Calculated properties

Q: What does HSE06 on r2SCAN geometries give for the recoil ejection of O from the surface of fluorinated bixbyite In2O3(111), with 10.1 F per nm² (kick along the outward normal to the O atom, which has 4 O-In bonds to the surface and lies 2.36 Å below the highest atom, 1.78 nm² cell at 0 K) (remark: not checked against measurements)?
A: The neutral O removal energy at frozen geometry is 6.58 eV.

Q: What does HSE06 on r2SCAN geometries give for the recoil ejection of SiO from the surface of β-Si3N4(10-10), initially bare, with 2 N replaced by 3 O at 6.0 per nm² (kick along the outward normal to the group SiO as a whole with ligands that it shared with its neighbours, which has 3 Si-O and 1 O-Si bonds to the surface and whose Si lies 2.42 Å below the highest atom, 1.32 nm² cell at 0 K) (remark: not checked against measurements)?
A: The energy to remove a neutral SiO fragment to infinity without any relaxation is 17.57 eV.

Q: What does PBEsol on r2SCAN geometries give for the recoil ejection of AlCl from the surface of rearranged form of amorphous Al2O3 with OH, then modified (added HCl: 0.9 per nm²) (kick along the outward normal to the group fragment of 1 Al and 1 Cl as a whole, which has 4 Al-O bonds to the surface and whose Al lies 2.50 Å below the highest atom, 1.11 nm² cell at 0 K) (remark: not checked against measurements; a learned potential made the glass)?
A: The frozen-atom removal energy (to take neutral fragment of 1 Al and 1 Cl far away with every atom frozen) is 11.82 eV.

Q: What does PBEsol on r2SCAN geometries give for the recoil ejection of SiF from the surface of Si0.5Ge0.5(100)-(2×1) with one H on each dimer atom, then H replaced by F at 1.6 per nm² (kick along the outward normal to the group SiF as a whole, which has 1 Si-Si and 2 Si-Ge bonds to the surface and whose Si lies 1.55 Å below the highest atom, 1.22 nm² cell at 0 K) (remark: not checked against measurements)?
A: The energy to remove a neutral SiF fragment to infinity without any relaxation is 6.00 eV.

Q: What does PBEsol on r2SCAN geometries give for the recoil ejection of ZnBr from the surface of reconstructed a-InGaZnO4 surface with OH, where Br has displaced OH at 6.9 per square nanometre (kick along the outward normal to the group ZnBr as a whole with ligands that it shared with its neighbours, which has 2 Zn-O, 1 Zn-Br, 1 Br-In and 1 Br-Zn bonds to the surface and whose Zn lies 1.66 Å below the highest atom, 1.16 nm² cell at 0 K) (remark: not checked against measurements; a learned potential made the glass)?
A: The energy to remove a neutral ZnBr fragment to infinity without any relaxation is 6.11 eV.

Task: estimate the r2SCAN+rVV10 on r2SCAN geometries result for the recoil ejection of HfS3 from the surface of S-substituted monoclinic HfO2(-111) (5.3 S/nm² on O sites, starting from the bare surface) (kick along the outward normal to the group HfS3 as a whole with ligands that it shared with its neighbours, which has 3 Hf-O and 5 S-Hf bonds to the surface and whose Hf lies 1.44 Å below the highest atom, 1.31 nm² cell at 0 K) (remark: not checked against measurements).
Answer: energy to remove a neutral HfS3 fragment to infinity without any relaxation 18.15 eV

Q: What does PBEsol on r2SCAN geometries give for the recoil ejection of MoBr2 from the surface of initially clean Mo(110) surface with Br at a coverage of 7.2 × 10¹⁴ cm⁻² (kick along the outward normal to the group MoBr2 as a whole with ligands that it shared with its neighbours, which has 10 Mo-Mo and 4 Br-Mo bonds to the surface and whose Mo lies 2.08 Å below the highest atom, 0.84 nm² cell at 0 K) (remark: the same calculation in r2SCAN missed its lab check on differences between elements' cohesive energies)?
A: The energy to remove a neutral MoBr2 fragment to infinity without any relaxation is 11.02 eV.

Task: estimate the HSE06 on r2SCAN geometries result for the recoil ejection of SiBr from the surface of (100) face of silicon, 2×1 reconstructed and covered with one hydrogen per dimer atom, after 0.8 hydrogen atoms per square nanometer are swapped for bromine (kick along the outward normal to the group SiBr as a whole, which has 3 Si-Si bonds to the surface and whose Si lies 2.08 Å below the highest atom, 1.18 nm² cell at 0 K) (remark: the same calculation in r2SCAN missed its lab check on differences between elements' cohesive energies).
Answer: energy to remove a neutral SiBr fragment to infinity without any relaxation 6.48 eV

Task: estimate the PBEsol on r2SCAN geometries result for the recoil ejection of F from the surface of initially bare Al(111), then modified (added F: 1.2 per nm²) (kick along the outward normal to the F atom, which has 1 F-Al bond to the surface and is outermost, 0.83 nm² cell at 0 K) (remark: the same calculation in r2SCAN missed its lab check on differences between elements' cohesive energies).
Answer: neutral F removal energy at frozen geometry 5.53 eV

Task: estimate the PBEsol on r2SCAN geometries result for the recoil ejection of NH3 from the surface of initially bare TiN(100), then modified (added H: 8.4 per nm²) (kick along the outward normal to the group NH3 as a whole, which has 1 N-Ti bond to the surface and whose N lies 0.65 Å below the highest atom, 0.71 nm² cell at 0 K) (remark: not checked against measurements).
Answer: energy to remove a neutral NH3 fragment to infinity without any relaxation 1.59 eV

Task: estimate the r2SCAN+rVV10 on r2SCAN geometries result for the recoil ejection of SiCl2 from the surface of a-SiO2 with OH (reconstructed) + 4.1 HCl nm⁻² (kick along the outward normal to the group SiCl2 as a whole, which has 2 Si-O bonds to the surface and whose Si lies 2.29 Å below the highest atom, 1.45 nm² cell at 0 K) (remark: not checked against measurements; a learned potential made the glass).
Answer: energy to remove a neutral SiCl2 fragment to infinity without any relaxation 10.49 eV

Task: estimate the DFT (r2SCAN) result for the recoil ejection of N from the surface of GaN(0001), with three Cl for every four top Ga atoms (kick along the outward normal to the N atom, which has 4 N-Ga bonds to the surface and lies 2.76 Å below the highest atom, 1.05 nm² cell at 0 K) (remark: not checked against measurements).
Answer: neutral N removal energy at frozen geometry 8.67 eV

Q: What does DFT (r2SCAN) give for the recoil ejection of WO2 from the surface of initially bare W(110), then modified (added O: 4.7 per nm²) (kick along the outward normal to the group WO2 as a whole with ligands that it shared with its neighbours, which has 10 W-W and 4 O-W bonds to the surface and whose W lies 1.15 Å below the highest atom, 0.85 nm² cell at 0 K) (remark: this method missed its lab check on differences between elements' cohesive energies)?
A: The energy to remove a neutral WO2 fragment to infinity without any relaxation is 16.62 eV.

Q: What does RPBE on r2SCAN geometries give for the recoil ejection of Ru from the surface of Ru(0001), with a full layer of H in fcc hollows (kick along the outward normal to the Ru atom, which has 9 Ru-Ru and 3 Ru-H bonds to the surface and lies 1.04 Å below the highest atom, 1.01 nm² cell at 0 K) (remark: the same calculation in r2SCAN missed its lab check on differences between elements' cohesive energies)?
A: The neutral Ru removal energy at frozen geometry is 7.61 eV.

Task: estimate the DFT (r2SCAN) result for the recoil ejection of SF2 from the surface of F-dosed single-layer MoS2, 1.4 F per nm² (kick along the outward normal to the group SF2 as a whole, which has 3 S-Mo bonds to the surface and whose S lies 1.35 Å below the highest atom, 1.40 nm² cell at 0 K) (remark: not checked against measurements).
Answer: energy to remove a neutral SF2 fragment to infinity without any relaxation 2.83 eV

Task: estimate the PBEsol on r2SCAN geometries result for the recoil ejection of H from the surface of Ge(100)-(2×1), with one SH and one H on each dimer, and every SH on the same side of the row (kick along the outward normal to the H atom, which has 1 H-S bond to the surface and is outermost, 1.28 nm² cell at 0 K) (remark: the same calculation in r2SCAN missed its lab check on differences between elements' cohesive energies).
Answer: neutral H removal energy at frozen geometry 3.73 eV